Calculated properties

## Pnma CaSnO3(010) on I-42d CuAlS2(101)
r²SCAN+rVV10 results
interfacial work of separation: 1.28 J m-2
closest atomic contact across the interface: 1.70 Å
interface dipole potential: -1.43 eV

## loellingite FeAs$_{2}$(101) grown on cubic Si(100)
r²SCAN+rVV10 with HSE06 band edges results
valence band step from the substrate to the film: -0.282 eV
conduction band step from the substrate to the film: -0.0739 eV

## cubic Si(111) on a tetragonal YPO$_{4}$(100) substrate
r²SCAN+rVV10 results
closest atomic contact across the interface: 1.83 Å

## monoclinic Cu$_{2}$SiS$_{3}$(010) on a cubic GaSb(110) substrate
r²SCAN+rVV10 results
interfacial work of separation: 0.552 J m-2
closest atomic contact across the interface: 2.41 Å
interface dipole potential: 0.728 eV

## monolayer MoSSe stacked on monolayer Mo$_{0.5}$W$_{0.5}$Se$_{2}$
r²SCAN+rVV10 results
interface binding energy: 17.5 meV Å⁻²
interlayer distance: 3.54 Å
interface dipole energy: -0.0146 eV

## cubic BAs(110) grown on cubic ZnS(110)
r²SCAN+rVV10 with HSE06 band edges results
valence band step from the substrate to the film: 1.88 eV
conduction band step from the substrate to the film: 0.233 eV

## delafossite PtCoO$_{2}$(01-12)/tetragonal CdSiAs$_{2}$(101) interface
r²SCAN+rVV10 with HSE06 band edges results
remark: this method failed a lab check: a barrier's change between two metals on one substrate
electron Schottky barrier: 0.769 eV
hole Schottky barrier: 0.685 eV

## hexagonal CaIn$_{2}$P$_{2}$(0001) on a tetragonal Li$_{2}$CN$_{2}$(101) substrate
r²SCAN+rVV10 results
interfacial work of separation: 0.622 J m-2
closest atomic contact across the interface: 2.30 Å
interface dipole potential: 2.25 eV